Simulation summary

Ta2RuTe4 (P-1) by r2SCAN+rVV10 -> ruthenium 4d occupation number per atom 7.4, normalized first moment of the occupied Ru 4d projected density of states about E<sub>F</sub> -2.56 eV, tantalum 5d occupation number per atom 4.1, normalized first moment of the occupied Ta 5d projected density of states about E<sub>F</sub> -2.48 eV, tellurium 5s occupation number per atom 1.8, normalized first moment of the occupied Te 5s projected density of states about E<sub>F</sub> -11.48 eV